We ran r²SCAN on AlGa2PAs2 [Imm2] and found that its ρ is 4.382 g/cm³, its mean NN distance is 2.397 Å, its cell parameter a is 3.962 Å, its unit cell dimension b is 11.88 Å, its lattice constant c is 5.593 Å and its average Al-site bond length (4 nearest neighbors) is 2.418 Å.
When cubic Na$_3$CaYSe$_4$ [P-43m] is calculated with PBE, the E$_f$ is -1.28 eV/atom.
We ran TPSS on tetragonal ordered Hf$_{0.5}$Ti$_{0.5}$O$_2$ [I4$_1$md] and found that its orientationally averaged effective hole mass (harmonic average) is 2.133 m_e.
When monoclinic Ta$_2$As$_3$ [C2/m] is calculated with SevenNet-l3i5 (machine-learned potential), the compression modulus is 103 GPa.
When orthorhombic Sr$_3$Fe$_4$Ni$_2$Ge$_6$ [Immm] is calculated with PBE, the cell parameter a is 4.097 Å, the unit cell dimension b is 10.80 Å and the lattice constant c is 12.25 Å.
We ran PBEsol on AuAgAl [R3m] and found that its theoretical band gap is 0.00 eV.
When hexagonal InBNP [P-6m2] is calculated with PET-OMAD-S+D3(BJ) (machine-learned potential), the E$_f$ is 0.38 eV/atom.
We ran PBEsol on cubic MgTe [Fm-3m] and found that its ρ is 4.898 g/cm³, its mean NN distance is 2.953 Å, its cell parameter a is 5.906 Å and its shortest interatomic distance involving Mg is 2.953 Å. As measured, MgTe (wurtzite, P63mc) has a density of 3.85 g/cm³.
When monoclinic LaTaO$_4$ [P2/c] is calculated with PBEsol, the G$_{Hill}$ is 62.73 GPa, the Young's modulus (Voigt–Reuss–Hill average) is 164.8 GPa, the polycrystalline Poisson's ratio ν (Hill average) is 0.314, the polycrystalline longitudinal elastic wave velocity v$_l$ is 5.427 km/s and the polycrystalline shear wave velocity is 2.829 km/s.
When orthorhombic AgCuIn$_2$ [Pmm2] is calculated with LDA (VWN), the density of states within about 0.2 eV of the Fermi energy is 0.298 states/eV per atom and the ⟨v$_F$⟩ is 9.673 10⁵ m/s.
When trigonal VFeC [P3m1] (under 8 GPa pressure) is calculated with PBEsol, the volume is 9.5 Å³/atom.
We ran PET-OMat-S (machine-learned potential) on a nanosheet of AsI$_3$ (biaxially strained in plane by +0.5%) and found that its elastic strain energy is 0.202 meV/atom and its mean in-plane stress (σ$_{xx}$ + σ$_{yy}$)/2 (negative in compression) is 0.111 N/m.